[RPBE//r2SCAN+rVV10] α-cristobalite SiO2(101) at a hydroxyl coverage of 4.9 nm⁻² (one OH per silanol Si), reaction O-Ge(OMe)3* + Te(SiMe3)2 → O-Ge(OMe)2(Te(SiMe3))* + SiMe3(OMe) (ligand swap with a co-reactant; following O-H* + Ge(OMe)4 → O-Ge(OMe)3* + MeOH; the grafted Ge is bonded to one O of the surface), A_cell = 1.63 nm² (remark: not checked against measurements; a higher saddle may lie on the way): activation energy E_a measured from the adsorbed state = 1.44 eV, ΔE_TS (vs. separated reactants) = 1.95 eV, reverse energy barrier from the product state before desorption = 2.21 eV, overall barrier height including desorption, max(E_j − E_i) over all states i and later states j = 1.95 eV